DFT results

Within DFT (PBEsol), dialuminum trisulfide (Al2S3) (space group R-3c) is found to have a K0 of 103 GPa.
MAX-phase Ti2CGe was studied in DFT (PBEsol), where its volume per atom equals 13.0 Å³ per atom.
zinc-blende AlAs (space group F-43m) (at 4 GPa) was studied in PBE+D3, where its hole conductivity effective mass (directional harmonic mean) equals 0.254 m₀.
TaMo2 (space group I4/mmm) was studied in DFT (PBEsol), where its volume per atom equals 16.0 Å³ per atom.